[LAK on r2SCAN geometries] amorphous In-Zn oxide (In:Zn = 2:1), O atom (bonded to 4 In at 2.10 to 2.61 Å), defect-free, quenched sample 8 (remark: such values missed their lab check; a learned potential made the glass): quadrupole coupling C_Q of ¹⁷O = -1.70 MHz
[r²SCAN] amorphous phase of In-Ga-Zn-O with 2:1:3 cation stoichiometry, O atom (bonded to 3 In and 1 Zn; 3.07 Å from the defect) at an O vacancy holding one H (charge -1; as H on metal; the missing O was bonded to 2 In and 2 Zn; nearest metals In at 1.4 Å, In at 2.3 Å, Zn at 2.4 Å, Zn at 3.1 Å and Zn at 3.1 Å) (remark: such values missed their lab check; a learned potential made the glass; it may ionize in a larger cell; metals trap two of the electrons, and in HSE06 such forms are almost never as stable as charge +1): quadrupole coupling C_Q of ¹⁷O = 4.27 MHz, field-gradient asymmetry η = 0.32
[LAK on r2SCAN geometries] amorphous phase of In-Ga-Zn-O with 2:3:1 cation stoichiometry, O atom (bonded to 2 In and 2 Ga at 1.93 to 2.39 Å), melt-quench model no. 3, without defects (remark: such values missed their lab check; a learned potential made the glass): quadrupole coupling C_Q of ¹⁷O = 2.10 MHz
[r²SCAN] a-InZnO (In:Zn = 1:2), O atom (bonded to 1 In and 3 Zn; 3.18 Å from the defect) at interstitial H (charge -1; as H on metal; nearest metals In at 1.9 Å, In at 2.0 Å, Zn at 2.8 Å, In at 2.9 Å and Zn at 3.1 Å) (remark: such values missed their lab check; a learned potential made the glass; usually not the lowest form at this charge): quadrupole coupling C_Q of ¹⁷O = 1.86 MHz, field-gradient asymmetry η = 0.37
[HSE06 on r2SCAN geometries] amorphous In-Zn oxide (In:Zn = 1:1), O atom (bonded to 3 In and 1 Zn; 3.59 Å from the defect) at an O vacancy (charge +2; the missing O was bonded to 2 In and 2 Zn; nearest metals In at 2.4 Å, In at 2.7 Å, Zn at 2.7 Å, Zn at 2.7 Å and Zn at 2.7 Å) (remark: such values missed their lab check; a learned potential made the glass): quadrupole coupling C_Q of ¹⁷O = 1.15 MHz
[HSE06 on r2SCAN geometries] a-GaZnO (Ga:Zn = 5:1), O atom (bonded to 3 Ga; 3.14 Å from the defect) at an O vacancy (charge +2; the missing O was bonded to 3 Ga; nearest metals Ga at 1.8 Å, Ga at 1.9 Å, Ga at 2.6 Å, Ga at 3.2 Å and Ga at 3.3 Å) (remark: such values missed their lab check; a learned potential made the glass; includes a lasting rearrangement of the glass): quadrupole coupling C_Q of ¹⁷O = 6.00 MHz
[r2SCAN with semicore states] a-InGaO (In:Ga = 1:2), O atom (bonded to 3 In at 2.10 to 2.11 Å), melt-quench model no. 6, without defects (remark: such values missed their lab check; a learned potential made the glass): quadrupole coupling C_Q of ¹⁷O = 2.99 MHz
[r2SCAN with semicore states] amorphous In-Ga-Zn oxide (In:Ga:Zn = 1:1:2), O atom (bonded to 2 Ga and 2 Zn at 1.96 to 2.07 Å), defect-free, quenched sample 7 (remark: such values missed their lab check; a learned potential made the glass): quadrupole coupling C_Q of ¹⁷O = 3.40 MHz